At the r2SCAN + T-matrix and Boltzmann transport level, a Ge substitutional on Si in β-silicon nitride (orientationally averaged, -2 charge state, Ge displaced on relaxation into an interstitial–vacancy-like pair, without phonon–carrier scattering) (remark: this method missed its lab check on dopants that give free carriers; the defect's scattering is probably a little low; may not be converged in the phonon mesh; this method makes the pure crystal's conductivity far too high) shows a 300 K lattice thermal conductivity at a defect density of 1E17 cm-3 of 204 W/(m K), a 300 K lattice thermal conductivity at a defect density of 1E18 cm-3 of 197 W/(m K), a κ_lat(300 K) at a defect concentration of 1×10¹⁹ cm⁻³ of 159 W/(m K) and a lattice heat conductivity for 1 × 10²⁰ defects per cubic centimetre at 300 K of 79.4 W/(m K).
According to rev-vdW-DF2, the reaction Ta(N(CH3)2)4(NH2)* → Ta(HN(CH3)2)(N(CH3)2)3(NH)* on N-terminated ε-TaN(10-11) (remark: this method puts whole depositions too far uphill) has a reaction energy for separately adsorbed reactants and products of -0.45 eV.
At the LDA on r2SCAN+rVV10 geometries level, a free-standing (111) film of 5 cation layers cut from polar orthorhombic (Pca21) ZrO2 (polar axis c, 1×2 cell, with 1 × (OH⁻ added on the positive face and H⁺ added on the negative face) per 92 Å² cell) (remark: not checked against measurements; sensitive to the arrangement of H) shows an electron potential energy in vacuum outside the positive polar surface minus that outside the negative one of -0.68 eV.
At the r²SCAN level, interstitial K in ordered Hf0.5Zr0.5O2 in Pc, #7 (ordered phase of the alloy, lowest-energy point on the hopping path) (remark: a rival form or path lies close; not checked against measurements) shows a trace of the relaxation volume tensor for q = +1, E_F at the VBM of 19.0 Å^3 and a relaxation volume of the defect with charge +1, electron chemical potential at the CBM of 21.1 Å^3.
According to transition-state theory on r2SCAN+rVV10, the reaction HfCp(NMe2)3 → C11H22HfN3* + H* (by C-H scission; HfCp(NMe2)3 = (cyclopentadienyl)tris(dimethylamido)hafnium) at a full inhibitor layer of iodoethane (bound by EtI → C2H4* + I* + ½ H2; 2.5 per nm²) on pristine Ru(0001) (10 Pa gas pressure, 1.57 nm² cell) (remark: not checked against measurements; a product has no bond to the surface, and might desorb; an unconfirmed saddle; with estimated vibrations) has a log10 k_r (reverse reaction, k_r in s⁻¹) at 250 °C of 10.8.
At the r2SCAN+rVV10 level, butanethiol adsorbed on amorphous SiO2 slab bearing 4.1 surface Si-CH3 groups per nm² (simulation cell cross-section 1.45 nm²) (remark: one patch of a glass that a learned potential made; the slab may have a lower form) shows a change in the cell's dipole moment on adsorption (positive if its positive end points outward) of -0.10 e Å, a zero-point energy (ZPE) contribution to the adsorption energy of 0.03 eV and a harmonic adsorption entropy at 250 °C and 1 bar of -165 J/(mol K).
At the rev-vdW-DF2 level, Sb_Co in CoSi2(111) (Si-terminated, site depth 0.7 Å) (structural relaxation displaces antimony from the site) shows a vertical position of Sb above the clean surface's outermost atoms of 1.59 Å, a distance of Sb from the ideal lattice position of 2.28 Å, a shortest Sb–Si distance of 2.69 Å, a q_Bader(Sb) of 0.06 e and a maximum host-atom displacement of 0.07 Å.
At the CCSD(T)//ωB97X-D3(BJ) level, the gas-phase dissociative ionization e⁻ + La(OMe) → La + OCH3⁺ (rearranged) + 2 e⁻ (remark: not checked against measurements; spin-contaminated; an atom's spin-orbit lowering may be too small) shows a thermodynamic threshold energy at 0 K of 12.19 eV.
According to r2SCAN+rVV10, selenium occupying one tungsten site in a single layer of 2H-WSe2 in vacuum with both in-plane lattice constants reduced by 2% (remark: not checked against measurements) has a formation energy when neutral (from solid Se and bcc W) of 5.61 eV, an E_f (q = 0, W-rich) of 6.40 eV and an E_f (q = 0, Se-rich) of 4.03 eV.
According to scalar-relativistic r2SCAN, a free pair of neutral arsenic and cesium atoms (cesium projectile, arsenic target at rest, energies in the laboratory system, classical scattering by the repulsive branch of the lowest state identified) (remark: not checked against measurements) has a nuclear contribution to the stopping cross section at 277 eV of 673 eV Å², a nuclear contribution to the stopping cross section at 832 eV of 1230 eV Å², a nuclear contribution to the stopping cross section at 2774 eV of 2250 eV Å² and a nuclear contribution to the stopping cross section at 8322 eV of 3520 eV Å².
At the r²SCAN level, an O atom (bonded to 3 In and 1 Ga at 1.88 to 2.36 Å) in indium gallium oxide (amorphous, 1 In per 1 Ga) (sample 3, generated by quenching, no defect introduced) (remark: such values missed their lab check; a learned potential made the glass) shows a ¹⁷O quadrupolar coupling constant C_Q of -2.16 MHz and an electric-field-gradient (EFG) asymmetry η of 0.37.
According to HSE06 on r2SCAN geometries, an O atom (neighbours Ga at 1.85 Å (which has 4 O), Zn at 1.90 Å (5 O), Zn at 1.92 Å (3 O); 2.61 Å from the defect) at an O vacancy holding two H (charge +1; as two H on metals; the missing O was bonded to 1 Ga and 2 Zn; nearest metals Zn at 1.8 Å, Ga at 2.2 Å, Zn at 2.5 Å, Zn at 3.3 Å and Ga at 3.7 Å) in amorphous InGaZnO4 of low density (5.53 g/cm³) (remark: a learned potential made the glass; the structure isn't a minimum in HSE06; this form is never the stable one in HSE06) has a local s spin magnetization inside the PAW sphere of 0.004 electrons and a p spin population ρ_p inside the atom's PAW sphere of 0.137 electrons.
At the HSE06 on r2SCAN geometries level, substitutional In on the Si site at a perfect screw dislocation in silicon (Si) in Fd-3m, #227 (Burgers vector 1/2⟨110⟩, line along ⟨110⟩, core structure: glide set, reconstructed with a double period, one defect per 15.4 Å of line) (remark: the same calculation in r2SCAN missed its lab check) shows a defect–dislocation binding energy at E_F = E_V + 0.22 eV, positive for attraction of 0.72 eV and a defect–dislocation binding energy at E_F = E_V + 0.95 eV, positive for attraction of 0.54 eV.
At the r²SCAN level, titanium nitride (TiN) in Fm-3m, #225 (compression ∥ [100], all other σ_ij = 0) shows a lowest vibrational frequency of a small supercell strained 12% in compression (rigid translations removed, imaginary shown as negative) of -1.28 THz.
At the r2SCAN molecular dynamics level, one impact of a neutral 6.8 eV Xe atom on pristine Pt(111) (45° off-normal incidence, aimed along a line 1.71 Å from one top-layer Pt atom and 0.47 Å from another, substrate temperature 0 K, depths relative to the highest substrate atom, negative above it) (remark: one trajectory, not a mean) shows a projectile d_NN (t = 1.3 fs) of 4.46 Å, a projectile d_NN (t = 24 fs) of 3.99 Å, a projectile d_NN (t = 44.4 fs) of 3.64 Å, a projectile d_NN (t = 64.9 fs) of 3.15 Å, a projectile d_NN (t = 85.6 fs) of 2.63 Å and a projectile d_NN (t = 107.8 fs) of 2.26 Å.
At the HSE06-D3(BJ)//r2SCAN+rVV10 level, the reaction In* + 3 F* + 3 HCl(g) → In vacancy + InCl3(g) + 3 HF(g) at a top In atom (originally bonded to 3 O and 3 F) on bixbyite-structure In2O3(111) fluorinated to 3.4 F per nm² (1.78 nm^2 surface supercell) (remark: r2SCAN+rVV10 missed its lab check on which materials etch) shows an overall reaction energy per atom removed of 4.07 eV.
At the HSE06 level, oxygen vacancy with incorporated chlorine near the interface between amorphous SiO2 and the amorphous InGaZnO4 beneath it (d_int = 0.3 Å (in a-SiO2, from interface #1)) (remark: one site in one model; a nearby site is lower; a lower state of another sort isn't counted; not checked against measurements) shows a binding energy E_b referenced to an isolated Cl atom, positive for a bound state, for the Fermi level at the valence band maximum of amorphous InGaZnO4 of 0.45 eV, an energy released on binding a free Cl atom, with the Fermi level at mid-gap of amorphous InGaZnO4 of 1.76 eV and a binding energy of Cl relative to a free Cl atom (positive if bound), Fermi level at the CBM of amorphous InGaZnO4 of 3.07 eV.
At the RPBE + transition-state theory with a kT/h prefactor level, a C dangling bond (backed by three Si) near the interface of SiO2 on the polar faces of 4H-SiC (0.8 Å into the 4H-SiC from interface 2, the C face, (000-1), of 4H-SiC against SiO2, total charge 0, reaction: C-F + H2O → C-OH + HF) (remark: one path at one site in one model; an end point may not be fully relaxed; not checked against measurements) shows a zero-point-corrected log10 of the reverse reaction rate in s⁻¹ at 125 °C of -40.1 and a zero-point-corrected log10 of the reverse reaction rate in s⁻¹ at 400 °C of -18.2.
According to LDA, Gd-substituted wurtzite AlN (33.3% cation-site substitution) ((0001) film, 0% biaxial strain, one Al32Gd16N48 SQS, lowest-barrier unconstrained switching path found, 48 f.u.) (remark: not checked against measurements) has a polarisation switching barrier of 29.7 meV per formula unit.
According to r2SCAN-D4//ωB97X-D3(BJ), the gas-phase dissociative electron attachment e⁻ + Ru(EtCp)Et(CO)2 → Ru(EtCp)(CO)2 + C2H5⁻ (remark: not checked against measurements) has a thermodynamic threshold energy at 0 K of 2.45 eV.
At the rev-vdW-DF2 level, the CH3CHC/TiSi(210) adsorption system (Si-terminated surface, crystal axes chosen so that b < c < a) (remark: this method missed its lab check) shows a ΔE_f [CH4(g)/H2(g) reference] of 2.68 eV.
According to r2SCAN-D4//ωB97X-D3(BJ), the gas-phase dissociative electron attachment e⁻ + SnH3(NHtBu) → SnH3 + NHtBu⁻ (remark: not checked against measurements) has a thermodynamic threshold energy at 0 K of 1.98 eV.
At the r2SCAN-D4//ωB97X-D3(BJ) level, the gas-phase ion-pair formation e⁻ + MoCpMe(CO)3 → MoCp(CO)3⁺ + CH3⁻ + e⁻ (remark: not checked against measurements) shows a thermodynamic threshold energy at 0 K of 9.33 eV.
According to r²SCAN, glide on (0001) with slip vector 1/3[1-100] in zirconium (Zr) in P63/mmc, #194 (ε_zz = −3% (z ∥ plane normal), enthalpy at the corresponding fixed σ_zz) has a magnitude of the slip vector of 1.873 Å.
According to HSE06 on r2SCAN geometries, an O atom (bonded to 2 In and 1 Zn; to 3 In and 1 Zn without the defect; 2.50 Å from the defect) at an O vacancy holding one H (charge +1; as H on metal; the missing O was bonded to 3 In; nearest metals In at 2.1 Å, In at 2.2 Å, In at 2.6 Å, Zn at 3.3 Å and Zn at 3.5 Å) in non-crystalline In–Ga–Zn oxide with [In]:[Ga]:[Zn] = 3:1:2 (remark: such values missed their lab check; a learned potential made the glass) has a ¹⁷O quadrupolar coupling constant C_Q of 6.01 MHz.
At the PBE0-D3(BJ)//ωB97X-D3(BJ) level, the gas-phase dissociative ionization e⁻ + GeEtCl3 → GeEtCl2⁺ + Cl + 2 e⁻ (remark: not checked against measurements) shows a thermodynamic threshold energy at 0 K of 11.49 eV.
At the CCSD(T)//PBE0-D3(BJ) level, the gas-phase reaction As(OMe)3 + NH3 → As(NH2)(OMe)2 + MeOH (remark: not checked against measurements) shows a ΔH_rxn at 298 K of 25.8 kJ mol⁻¹.
At the LAK on r2SCAN geometries level, an In atom (bonded to 5 O at 2.07 to 2.31 Å) in amorphous In-Zn oxide (In:Zn = 2:1) (defect-free, quenched sample 1) (remark: such values missed their lab check, which had only other elements; a learned potential made the glass) shows an indium-115 quadrupolar coupling C_Q of 373 MHz.
According to RPBE-D3//r2SCAN+rVV10, atomic N on GaN(0001) with three NH2 and one NH3 per four top Ga atoms (coverage 0.95 per nm², reacted: N2H2 (with NH2 from the surface, on Ga)) (remark: not checked against measurements; the slab has an unscreened polarization field; other products may be lower) has an energy of reactive adsorption from the gas phase, negative for exothermic adsorption of -2.63 eV.
According to RPBE, the asymmetric 48.2° grain boundary (5 -7 1)/(-1 -1 1) (Σ15) in fcc Ir (remark: not checked against measurements) has a grain boundary energy of 1.55 J/m^2.
According to PBEsol, rutile TiO2 with 1 Ti replaced by Al and 1 interstitial hydrogen in a supercell of 16 formula units (lowest-energy configuration in the search, zero-stress geometry, symmetry P1, a ≤ b along the parent rutile axes) (remark: not checked against measurements; the rutile cell can't hold a distortion that may lower it) has a unit-cell edge length a of 4.560 Å, a lattice parameter b of 4.626 Å, a lattice parameter c of 2.937 Å, a formula-unit volume of 30.97 Å^3 and a maximum lattice angle deviation from 90° of 0.4 degrees.
According to ωB97M-V/SMD//B3LYP-D4 with no outer waters, the dication [Mn(H2O)6]²⁺ in water (high-spin octahedral, S = 5/2) has a Wiberg index of the manganese–water bond of 0.15.